Calculated properties

Crystal  System  Functional  Remark  s contribution to the local spin moment in the PAW sphere [electrons]  l = 1 projected spin population in the atom's PAW augmentation sphere [electrons]
amorphous InGaZnO4 with a low mass density of 5.53 g cm⁻³  O atom (neighbours In at 2.07 Å (which has 4 O), In at 2.13 Å (5 O), In at 2.13 Å (5 O); 2.58 Å from the defect) at an O vacancy holding one H (charge 0; as H on metal; the missing O was bonded to 3 In and 1 Ga; nearest metals In at 1.9 Å, Zn at 2.1 Å, In at 2.3 Å, Ga at 3.0 Å and Ga at 3.5 Å)  DFT (r2SCAN)  a learned potential made the glass; this form is never the stable one in HSE06  0.010  0.051